Simulation summary

near-interface oxygen vacancy in a-ZrO$_{2}$/a-Al$_{2}$O$_{3}$, 0.6 Å into the amorphous ZrO2 from interface 2, at a site bonded to 1 Al + 3 Zr, Fermi level at the VBM of amorphous ZrO2, against O2 molecules / HISS (remark: one site in one model; not checked against measurements) / formation energy of the +1 charge state: 2.42 eV / formation energy of the 0 charge state: 6.53 eV